First-principles data

DFT-PBE gives Li$_{8}$SiGeO$_{8}$ (space group No. 38) (uniaxially strained by +1% along [010]) a maximum first-shell bond length around germanium of 1.792 Å and a ⟨ε$_{⊥}$⟩ of -0.227 %. rev-vdW-DF2 gives SnGeSeTe (space group Pm) (at 1 GPa) a maximum first-shell bond length around germanium of 2.793 Å and a relative volume change of -3.266 %. DFT-PBE gives SnSi$_{3}$Ge$_{4}$ (space group No. 38) (-2% (010) biaxial strain) a maximum first-shell bond length around germanium of 2.599 Å and a strain component in the direction normal to (010) of 1.075 %. rev-vdW-DF2 predicts that Pb$_{7}$GeO$_{8}$ (space group No. 8) (+2% (001) biaxial strain) has a maximum first-shell bond length around germanium of 1.946 Å and a strain component in the direction normal to (001) of -1.960 %.